Simulation summary

DFT-HSE06 predicts that KLiBaF4 [Cmcm] has a calculated E_g of 8.9 eV.

r2SCAN+rVV10 predicts that ordered AgGe0.5Si0.5Te2 [Fmm2] has a bulk modulus B_0 of 40 GPa.

DFT-r2SCAN predicts that Ta2PtC [R-3m] has a L* (CIELAB colour) of 77, an a* of 3, a CIELAB b* of 5 and a chroma in the CIE L*a*b* colour space of 6.

DFT-r2SCAN gives Ba3Ge2 [P4/mbm] an average Bader charge of Ba of 0.96 e and an average Bader charge of Ge of -1.43 e.

r2SCAN+rVV10 gives C2PN3Cl4 [Cmcm] an electron effective mass along c of 3.9 m₀, an electron effective mass along b of 6.6 m₀ and a m_e* along a of 10 m₀.

DFT-r2SCAN predicts that ScNi9Sb2 [P4/mmm] has a Sc-site V_zz of 1.06 ×10²¹ V/m², a Sc-site field-gradient asymmetry parameter of 0.00, a Sc NQCC (absolute value) of 5.66 MHz, a highest-frequency Sc NQR line of 1.21 MHz, a Sb-site V_zz of 1.42 ×10²¹ V/m² and a Sb-site field-gradient asymmetry parameter of 0.00.

DFT-r2SCAN predicts that Cs7Cu6F19 [P2_1/c] has an effective mass of holes in the b direction of 4.7 m₀ and a m_h* (∥ c) of 35 m₀.

r2SCAN+rVV10 shifted to the HSE06 gap gives C6H13O3PSe [Cc] an E_onset (direct absorption, α = 1/μm) of 5.59 eV, a calculated absorption edge offset above E_g of 0.14 eV, an E_onset (direct absorption, α = 10/μm) of 6.85 eV, an α_dir(589 nm) of 0.00 per μm and an ideal solar cell efficiency for a 0.5 μm thick absorber with direct absorption only of 0.0 %.

GW (G₀W₀@r2SCAN) gives SrAg2S2 [P-3m1] a calculated E_g of 1.9 eV.

DFT-r2SCAN gives FeRuRhGa [F-43m] a Fe 3d PDOS at E_F (states/eV/Fe atom) of 0.18, a Ru 4d PDOS at E_F (states/eV/Ru atom) of 0.77, a Rh 4d PDOS at E_F (states/eV/Rh atom) of 0.37, a Ga 4s PDOS at E_F (states/eV/Ga atom) of 0.023 and a Ga 4p PDOS at E_F (states/eV/Ga atom) of 0.084.

r2SCAN+rVV10 gives Y6Bi5Te [C2/m] (remark: metallic, and in good metals electrons carry most of the heat) a Pugh ratio (K/G) of 1.61, a longitudinal speed of sound of 3.84 km/s, a transverse acoustic velocity of 2.24 km/s, a mean sound velocity v_m of 2.48 km/s, a characteristic Debye temperature Θ of 236 K and an amorphous limit of the lattice thermal conductivity of 0.47 W m⁻¹ K⁻¹.

DFT-r2SCAN predicts that Ca8Al3 [P-1] has a C44 of 21.0 GPa, a C55 of 21.3 GPa, a C66 of 20.5 GPa, a C14 of 0.2 GPa, a C15 of 1.2 GPa and a C16 of 0.8 GPa.